DFT results

## Cl-terminated Si(111) (one Cl per surface Si atom), one impact of a neutral 50 eV Ar atom, incident along the normal, aimed at a point 0.1 Å from the highest Si atom, on a line that passes 0.10 Å from Cl 2.1 Å above the top and 0.10 Å from Si at the top, slab at 0 K
r²SCAN molecular dynamics results
remark: the slab is thin for this impact; one trajectory, not a mean
maximum depth d_max of Ar below the topmost host atom (negative above it): -2.98 Å

## fluorinated (-111)-oriented surface of monoclinic-phase HfO2 with fluorine at 18.3 atoms per square nanometre, one impact of a neutral 25 eV Ar atom, incident at 75° from the normal, on a line that passes 0.66 Å from F 1.8 Å above the top and 1.29 Å from F 1.0 Å above the top, slab at 0 K
r²SCAN molecular dynamics results
remark: one trajectory, not a mean
maximum depth d_max of Ar below the topmost host atom (negative above it): -3.02 Å
minimum over time of the distance from the projectile to the nearest F atom: 1.72 Å
minimum over time of the distance from the projectile to the nearest Hf atom: 3.09 Å
energy of the most energetic O recoil in the target: 0.66 eV
energy of the most energetic Hf recoil in the target: 0.38 eV
energy of the most energetic F recoil in the target: 7.09 eV